[r²SCAN] HfSn2O6 (#162), +2.4% [0001] uniaxial strain: average transverse strain = -0.664 %
[r²SCAN] CsRb3K2As2 (#156), +2% [0001] uniaxial strain: average transverse strain = -0.369 %